r²SCAN+rVV10 run on hydroxylated α-cristobalite SiO₂(101) (single silanols, 4.9 OH/nm²), band of the Si-O stretch of O bonded to Hf and Si (mixed with the Hf-O stretch of O bonded to Hf and Si; one mode per cell) at the reacting site after the step O-Hf(OMe)3* + H2O → O-Hf(OH)(OMe)2* + MeOH (earlier: Hf(OMe)4 monomer binds at O-H and loses OMe as MeOH), 1.6 nm² surface cell (remark: such values missed their lab check in r2SCAN+rVV10; the product may have lower forms) finished: ω_harm = 1042 cm⁻¹, harmonic frequency of the deuterated isotopologue (D replacing H) = 1040 cm⁻¹